First-principles data

beta-Ga2O3, Si-on-O substitution, 4i lattice site, nearest-neighbour shell of 3 Ga atoms, mean separation 1.87 Å by DD-RSH-CAM (remark: an unsure finite-size correction; the host's gap may be too wide) → (+6/+4) level relative to the valence band maximum 3.49 eV, (+6/+4) level's depth below the conduction band minimum 2.24 eV
monoclinic HfO2 [P2_1/c, #14], complex formed by a Sc-on-Hf substitution and a Mg-on-Hf substitution, charge-state-specific ground-state geometry by r2SCAN (remark: its two charges lie on unlike sites or axes; not checked against measurements) → (0/−1) level relative to the valence band maximum 0.35 eV, pressure coefficient of ε(0/-1) − EV -2 meV/GPa, pressure coefficient of the depth of the (0/-1) charge transition level below the conduction band edge 7 meV/GPa
Cd_B–V_N complex in free-standing monolayer h-BN by dielectric-dependent range-separated hybrid r²SCAN (remark: such values missed their lab check) → (+1/0) level relative to the valence band maximum 0.81 eV, (+1/0) transition level referenced to vacuum -7.04 eV, (0/−1) level relative to the valence band maximum 6.02 eV, (0/-1) transition level referenced to vacuum -1.83 eV
tetragonal TiPbO3 [P4mm, #99], Se-on-O substitution, Wyckoff 1b site, 1-fold coordinated by Ti, mean neighbour distance 1.76 Å by G0W0@r²SCAN + r²SCAN relaxation energies (remark: the host's gap is unsure; not converged with the cell's size; not checked against measurements) → (+1/0) level relative to the valence band maximum 0.76 eV
cassiterite (SnO2), As-on-O substitution by DD-RSH-CAM (remark: an unsure finite-size correction; the carriers may be the host's own; a charge may not be stable; the host's gap may be too wide; this method missed its lab check) → (+7/+5) level relative to the valence band maximum 0.99 eV, (+7/+5) level's depth below the conduction band minimum 3.15 eV
diamond (C), substitutional S, overall spin moment 0 μB when the defect charge is 0, 1 μB when it is -1 by HISS (remark: this method missed its lab check) → (0/−1) level relative to the valence band maximum 5.83 eV, (0/−1) level's depth below the conduction band minimum 0.19 eV
diamond cubic Si [Fd-3m, #227], complex formed by a Fe interstitial defect and substitutional C, N↑ − N↓ equivalent to 3 μB at q = +1 and 2 μB at q = 0, higher-lying local minimum at q = +1 by HSE06 (remark: the pair isn't bound at some charges) → (+1/0) level relative to the valence band maximum 0.73 eV, (+1/0) level's depth below the conduction band minimum 0.41 eV
single Ga atom adsorbed on a suspended 2H-MoTe2 monolayer by r²SCAN+rVV10 (remark: such values missed their lab check) → (+1/0) level relative to the valence band maximum 0.82 eV, (+1/0) level's depth below the conduction band minimum 0.36 eV, (+1/0) transition level referenced to vacuum -4.26 eV, (0/−1) level relative to the valence band maximum 1.36 eV, (0/−1) level's depth below the conduction band minimum -0.18 eV, (0/-1) transition level referenced to vacuum -3.72 eV
4H-SiC, complex formed by a Sc-on-Si substitution and a Sc-on-Si substitution, both defects at cubic (k) sites of the Si sublattice, net magnetic moment 0 μB at q = 0 and 1 μB at q = -1, not the lowest-energy form but a metastable one at q = -1 by r2SCAN (remark: the spin is unsure; may be a broken-symmetry spin state; this method missed its lab check) → (0/−1) level relative to the valence band maximum 0.23 eV, (0/−1) level's depth below the conduction band minimum 2.38 eV
ZB InP, In self-interstitial, charge-state-specific ground-state geometry by r2SCAN → (+3/+2) level relative to the valence band maximum 0.34 eV, pressure coefficient of ε(+3/+2) − EV -12 meV/GPa, pressure coefficient of the depth of the (+3/+2) charge transition level below the conduction band edge 98 meV/GPa
monoclinic ZrO2 [P2_1/c, #14], complex formed by a N-on-O substitution and a Ga-on-Zr substitution, charge-state-specific ground-state geometry by r2SCAN (remark: not checked against measurements) → (+4/+3) level relative to the valence band maximum 0.16 eV, pressure coefficient of ε(+4/+3) − EV -7 meV/GPa, pressure coefficient of the depth of the (+4/+3) charge transition level below the conduction band edge 8 meV/GPa
wurtzite AlN, Sb-on-N substitution, N↑ − N↓ equivalent to 0 μB at q = +4 and 1 μB at q = +3, higher-lying local minimum at q = +3 by HSE06 (remark: one charge is never the lowest (negative U); the spin is unsure; an unsure charge correction) → (+4/+3) level relative to the valence band maximum 0.53 eV, (+4/+3) level's depth below the conduction band minimum 5.06 eV
zinc-blende GaAs [F-43m, #216], complex formed by a Si-on-As substitution and a Cu-on-Ga substitution, charge-state-specific ground-state geometry by DD-r²SCAN (remark: the pair may not be bound) → (−2/−3) level relative to the valence band maximum 1.36 eV, pressure coefficient of ε(-2/-3) − EV 20 meV/GPa, pressure coefficient of the depth of the (-2/-3) charge transition level below the conduction band edge 94 meV/GPa
cristobalite-like GeSe2 [I-42d, #122], W interstitial defect by HSE06 (remark: a lower state may be missing; spin-orbit coupling matters here, and is left out; less sure for a partly filled d or f shell; a charge may not be stable; the host's gap may be too narrow; this method missed its lab check) → (0/−1) level relative to the valence band maximum 1.76 eV, (0/−1) level's depth below the conduction band minimum 0.69 eV, (−1/−2) level relative to the valence band maximum 1.76 eV, (−1/−2) level's depth below the conduction band minimum 0.69 eV, (−2/−3) level relative to the valence band maximum 1.93 eV, (−2/−3) level's depth below the conduction band minimum 0.51 eV
α-Al2O3, complex formed by a La-on-Al substitution and a Ge-on-Al substitution, charge-state-specific ground-state geometry by r2SCAN (remark: its two charges lie on unlike sites or axes; not checked against measurements) → (+1/−1) level relative to the valence band maximum 4.83 eV, pressure coefficient of ε(+1/-1) − EV 30 meV/GPa, pressure coefficient of the depth of the (+1/-1) charge transition level below the conduction band edge 20 meV/GPa
Al3InP4 [P-43m, #215], Pt-on-In substitution, atomically ordered alloy by DD-RSH-CAM (remark: spin-orbit coupling matters here, and is left out; less sure for a partly filled d or f shell; a charge may not be stable) → (+2/+1) level relative to the valence band maximum 0.11 eV, (+2/+1) level's depth below the conduction band minimum 2.44 eV
HfSiO4 [I4_1/amd, #141], complex formed by antisite Si on the Hf sublattice and an Al-on-Si substitution, charge-state-specific ground-state geometry by r2SCAN (remark: not checked against measurements) → (−1/−2) level relative to the valence band maximum 4.70 eV, pressure coefficient of ε(-1/-2) − EV 72 meV/GPa, pressure coefficient of the depth of the (-1/-2) charge transition level below the conduction band edge -48 meV/GPa
bixbyite In2O3, complex formed by a Ti-on-In substitution and a N-on-O substitution, charge-state-specific ground-state geometry by HSE06 (remark: not checked against measurements) → (+3/+2) level relative to the valence band maximum 1.08 eV
Zn7MgSe8 [F-43m, #216], H-on-Se substitution, ordered alloy, 16e, local environment 3Zn+1Mg, average bond 2.47 Å by r²SCAN with HSE06 band edges (remark: the host's gap may be too narrow; this method missed its lab check) → (+1/−1) level relative to the valence band maximum 2.02 eV, (+1/−1) level's depth below the conduction band minimum 0.48 eV
hexagonal La2O3, Sr-on-La substitution, overall spin moment 1 μB when the defect charge is 0, 0 μB when it is -1 by DD-r²SCAN (remark: the same atoms are lower as another defect; the host itself traps this carrier about as well) → (0/−1) level relative to the valence band maximum 1.00 eV, (0/−1) level's depth below the conduction band minimum 5.03 eV
2H-MoSe2 [P6_3/mmc, #194], Rh-on-Mo substitution by r²SCAN+rVV10 with HSE06 band edges (remark: less sure for a partly filled d or f shell) → (+1/0) level relative to the valence band maximum 0.51 eV, (+1/0) level's depth below the conduction band minimum 0.88 eV, (0/−1) level relative to the valence band maximum 1.00 eV, (0/−1) level's depth below the conduction band minimum 0.39 eV
ZnMgSe2 [P-4m2, #115], P-on-Se substitution, atomically ordered alloy by DD-RSH-CAM (remark: a charge may not be stable; this method missed its lab check) → (+3/+2) level relative to the valence band maximum 0.51 eV, (+3/+2) level's depth below the conduction band minimum 3.24 eV, (+2/+1) level relative to the valence band maximum 0.57 eV, (+2/+1) level's depth below the conduction band minimum 3.18 eV, (+1/0) level relative to the valence band maximum 0.80 eV, (+1/0) level's depth below the conduction band minimum 2.95 eV
diamond-cubic Ge, complex formed by substitutional Bi and substitutional As, overall spin moment 1 μB when the defect charge is +1, 0 μB when it is 0 by r2SCAN (remark: one charge is never the lowest (negative U); it has rearranged away from the named sites; this method missed its lab check) → (+1/0) level relative to the valence band maximum 0.07 eV, (+1/0) level's depth below the conduction band minimum 0.37 eV
rhombohedral AlLaO3 [R-3c, #167], complex formed by a Sr-on-La substitution and a F-on-O substitution, charge-state-specific ground-state geometry by DD-r²SCAN (remark: not checked against measurements) → (+1/0) level relative to the valence band maximum 0.50 eV
Si2CN4 [Aea2, #41], Pb-on-C substitution by r²SCAN with HSE06 band edges (remark: spin-orbit coupling matters here, and is left out; the host's gap may be too narrow) → (+1/0) level relative to the valence band maximum 1.11 eV, (+1/0) level's depth below the conduction band minimum 4.66 eV, (0/−1) level relative to the valence band maximum 2.64 eV, (0/−1) level's depth below the conduction band minimum 3.13 eV, (−1/−2) level relative to the valence band maximum 3.30 eV, (−1/−2) level's depth below the conduction band minimum 2.47 eV
wurtzite GaN, complex formed by a N vacancy and a S-on-N substitution, charge-state-specific ground-state geometry by HSE06 (remark: the pair may not be bound; not checked against measurements) → (+2/+1) level relative to the valence band maximum 2.41 eV, pressure coefficient of ε(+2/+1) − EV -10 meV/GPa, pressure coefficient of the depth of the (+2/+1) charge transition level below the conduction band edge 48 meV/GPa
AlGaSb2 [P-4m2, #115], F interstitial defect, atomically ordered alloy by DD-RSH-CAM (remark: a charge may not be stable; a lower state may be missing; spin-orbit coupling matters here, and is left out; this method missed its lab check) → (+1/−1) level relative to the valence band maximum 0.10 eV, (+1/−1) level's depth below the conduction band minimum 1.06 eV
low quartz (SiO2), complex formed by a Mg-on-Si substitution and a Ga-on-Si substitution, charge-state-specific ground-state geometry by HSE06 (remark: the pair may not be bound; its two charges lie on unlike sites or axes; not checked against measurements) → (−1/−2) level relative to the valence band maximum 3.50 eV
ZrHfO4 [Pc, #7], S-on-O substitution, O position, neighbour shell 2 Hf + 2 Zr averaging 2.19 Å, spin moment 0 μB at q = +4, 1 μB at q = +3, metastable at q = +3 by HISS (remark: it has rearranged away from the named sites; one charge is never the lowest (negative U); an unsure charge correction; this method missed its lab check) → (+4/+3) level relative to the valence band maximum 3.57 eV, (+4/+3) level's depth below the conduction band minimum 2.93 eV
O at an interstitial site in amorphous InGaZnO4 formed by cooling at 270 K/ps, site where it relaxes to a peroxide ion at charge 0, O bonded to In (2.15 Å), In (2.21 Å), Zn (2.36 Å) and its partner O to Zn (1.99 Å), Zn (2.12 Å) by r2SCAN (remark: a learned potential made the glass; not checked against measurements, and a related check on crystals missed; one site in one model) → (0/−2) level relative to the valence band maximum 0.67 eV
β-Si3N4, complex formed by a C-on-Si substitution and a B-on-Si substitution, overall spin moment 1 μB when the defect charge is -2, 0 μB when it is -3 by HISS (remark: the pair isn't bound at some charges; this method missed its lab check) → (−2/−3) level relative to the valence band maximum 5.26 eV, (−2/−3) level's depth below the conduction band minimum 1.36 eV
zinc-blende CdTe, As-on-Te substitution, overall spin moment 1 μB when the defect charge is 0, 0 μB when it is -1 by HSE06 (remark: one charge is never the lowest (negative U)) → (0/−1) level relative to the valence band maximum 0.15 eV, (0/−1) level's depth below the conduction band minimum 1.36 eV [experimental value: CdTe (F-43m): defect level above the valence band 90 meV (polycrystal, for As, acceptor, low-temperature photoluminescence); CdTe (zinc blende, F-43m): defect level above the valence band 0.1 eV (for As, acceptor, As on Te site, charge state -)]